[the study of a defect (r2SCAN, against HSE06's band edges, with one trapped carrier's self-interaction removed)] Sr4Ti3O10 (I4/mmm), Sc on Ti's site: ΔHf of the defect at EF = E_VBM + Eg/2 in its most favorable growth limit = 0.11 eV
[r2SCAN+U] NaSrFeF6 (P2_12_12_1, #19), (010) surface plane: surface energy γ = 0.48 J m-2
[r²SCAN] FeRh3 (I4/mmm): shear modulus μ = 116 GPa, elastic modulus (E) = 300 GPa
[r²SCAN] HfNiAl (P-62m, #189): bulk modulus B0 = 158 GPa
[r2SCAN+rVV10] ZnAl2Se4 (I-4): crystallographic density Dx = 4.35 g/cm³, decomposition energy (negative if stable) = -28 meV/atom, cohesive energy Ec = 3.83 eV atom⁻¹ [observed: density 4.3 g/cm³]
[r2SCAN+rVV10] FeTaSe3 (P2_1/m, #11), (100) surface plane: surface energy γ = 0.17 J m-2
[r2SCAN+D4] VS2I2 (P-1), (1-11) surface: surface energy γ = 0.17 J m-2
[r²SCAN] Nb3Sn (niobium-tin) (P4_2/n, #86): crystallographic density Dx = 8.45 g/cm³, decomposition energy (negative if stable) = 228 meV/atom, cohesive energy Ec = 5.64 eV atom⁻¹, total density of states (TDOS) at EF = 0.72 per eV per atom [observed: Nb3Sn (Pm-3n): density 8.92 g/cm³]